Calculated properties

Compound  System  Method  Remark  Net Rh growth per cycle (400 °C) [atoms/nm²]
AB-type thermal ALD process for Rh on Rh(111) (A = Rh(C2H4)2(acac), B = O3)  doses: 10 Pa for 2 s then 100 Pa for 10 s, with 5 s purges, acac: acetylacetonate  a mean-field microkinetic model on RPBE//rev-vdW-DF2 (worse than guessing on published processes)  this model missed its lab check; depends on steps whose barriers are unknown; the model has no sink for the precursor's carbon, so any that stays limits growth; no growth of Rh; that may be false, as this functional puts deposition too far uphill  -0.14